DFT results

With r²SCAN, we obtain for Ti₄LiTlO₈ in F4̄3m (remark: doubtful: it includes the strain energy of another functional's geometry) a formation enthalpy of -2.7 eV per atom.

Calculations on NiNa₅SC₂ in P4/mmm with LDA (remark: doubtful: it includes the strain energy of another functional's geometry) yield a formation enthalpy of 0.5 eV per atom.

With PBE, we obtain for GaNiY in Pnma a formation enthalpy of -0.6 eV per atom.

Calculations on MnCoFe₂ in R3̄m with PET-OMat-S (machine-learned potential) yield a formation enthalpy of 0.1 eV per atom.

With vdW-DF-C09, we obtain for Ge₃Pb₅O₈ in Imm2 a formation enthalpy of -1.2 eV per atom.

Calculations on AlGa₃N₃As in R3m with PBEsol yield a formation enthalpy of -0.4 eV per atom.

Calculations on Pb₂SSe in P4/nmm with r2SCAN+rVV10 yield a formation enthalpy of -0.7 eV per atom.

With PBE+D3(BJ), we obtain for Al₂B₂N₃P in P3m1 a formation enthalpy of -0.4 eV per atom.